Simulation summary

Formula, System, Functional, Remark, Transition level above valence band of monoclinic HfO2 (0/-2) [eV]
interstitial O near the monoclinic HfO₂(001)/amorphous SiO₂ interface, "site in a-SiO₂ at 5.4 Å from interface no. 2, coordinated by 2 Si in the 0 state and by 2 Si in the -2 state", r²SCAN, one site in one model; the defect moves or rebonds away from this site; not converged with the cell's size; the same calculation in HSE06 missed its lab check, 1.35